A Xe atom (no bond to the surface) of reacted XeF2 (split into Xe (with no bond to the surface) and 2 × F (on Si)) on Si(100)-(2×1):H with H–Si–Si–H dimers (coverage = 0.85/nm2) was studied in HSE06 ΔSCF on r2SCAN+rVV10 geometries (remark: its lab check passed, but had no case like this; other products may be lower), where its Xe 3d5/2 binding energy (referenced to the vacuum level of the adsorbate-free surface, calibrated to one measured line) equals 675.13 eV.